PtPd5Ge3 [Amm2, #38], +3% biaxial strain in the (001) plane by PBEsol -> lattice constant a 3.590 Å, lattice constant b 11.86 Å, lattice constant c 6.403 Å, density 11.52 g/cm³, mean distance to the nearest neighbour 2.498 Å, shortest distance from Ge to its first shell of neighbours 2.429 Å
TaReS2Se2 [P3m1] by AM05 -> magnetic moment 0.00 μB per atom
K2MgH4 [I4/mmm] by PBEsol -> static dielectric constant 7.7
CaSc2FeO6 [R-3], on the lattice of CaLa2FeO6 by PBEsol -> magnetic moment 0.20 μB per atom